Q: What does RPBE//rev-vdW-DF2 give for Si$_2$Cl$_6$(ad) → 2 SiCl$_3$(ad) on Si-terminated CoSi$_2$(111), precovered with 8.1 Cl per nm² (periodic surface cell of 1.12 square nanometres) (remark: the barrier may be too high, as the path starts above the reactants' lowest state; the layer rearranges into a higher form than its reference, and a lower one may exist; only an estimate, as no saddle converged; further bonds break past the saddle)?
A: The transition-state energy relative to the gas-phase reactant is 8.67 eV.

Q: What does harmonic transition-state theory on rev-vdW-DF2 give for the reaction Ti(CH3)Cl3* → Ti(CH2)Cl3* + H* on Si-terminated C54-TiSi2(111) precovered with 5.9 I per nm² (1.36 nm² cell) (remark: this method missed its lab check on clean surfaces' barriers; an adsorbed state may be short-lived; the layer has a lower arrangement that the search missed; the surface itself rearranges; may be too fast, as any rise to the separated fragments isn't counted)?
A: The log10 k$_{fwd}$ (s⁻¹) at 200 °C is -5.7, the log10 k$_{fwd}$ (s⁻¹) at 300 °C is -2.7 and the log10 k$_{fwd}$ (s⁻¹) at 400 °C is -0.5.

Q: What does r²SCAN on HSE06 geometries give for B on Si's site next to vanadium (V, which isn't a vacancy) on Si's site in 4H-SiC [P63mc] (4H polytype, charge -1, spin 1/2, on the hexagonal site of Si and the quasi-cubic site of Si, about C1 symmetry, nucleus: C with 3 Si at 1.87 to 1.88 Å and 1 V at 2.02 Å, 2.02 Å from the atom with the most spin) (remark: in a test radical the isotropic part was over 25% off the all-electron value)?
A: The isotropic ¹³C hyperfine coupling constant is -16.6 MHz and the b(¹³C) (where A∥ = a + 2b) is 0.87 MHz.

Task: estimate the r²SCAN with a full core hole result for an O atom (neighbours Ga at 1.84 Å (which has 4 O), Zn at 1.92 Å (4 O), In at 2.07 Å (5 O)) in amorphous InGaZnO4 of low density (5.53 g/cm³) (defect-free, quenched sample 8, 1 eV broadening, energy scale calibrated to ZnO's measured peak) (remark: such values missed their lab check; a learned potential made the glass).
Answer: O K-edge XANES onset energy at σ = 0.25 Mb 532.48 eV, E$_{centroid}$ (O K-edge XAS, 528–548 eV) 538.43 eV and photon energy hν of the single maximum in the O K-edge photoabsorption cross-section 535.0 eV